First-principles data

r2SCAN on HSE06 geometries gives a substitutional Tc impurity at the Ge site in rutile GeO2 (charge -1, spin 1, about D2h symmetry, nucleus: Ge with 6 O at 1.84 to 1.92 Å, 3.46 Å from the atom with the most spin, mean of 4 alike) (remark: the isotropic part lacks core polarization) an isotropic ⁷³Ge hyperfine constant of -6.39 MHz and a ⁷³Ge axial hyperfine parameter b (defined by A∥ = a + 2b) of -0.19 MHz.